Crystal & Case & Functional & Remark & Vacuum-aligned VBM of GaS (vacuum taken below the polar layer) [eV] & E$_{CBM}$(GaS) − E$_{CBM}$(polar layer) [eV] & E$_C$ of GaS relative to E$_{vac}$ on the polar-layer side of the stack [eV] \\
\hline
bilayer heterojunction with a GaS top layer and a polar CuBiP$_2$S$_6$ bottom layer & √3×√3/1×1 supercell, twist angle 30°, polar layer strained to match, its polarization pointing away from GaS, which is on its Cu-free side & HSE06 on r²SCAN+rVV10 geometries & not checked against measurements & -6.417 & 0.208 & -3.324 \\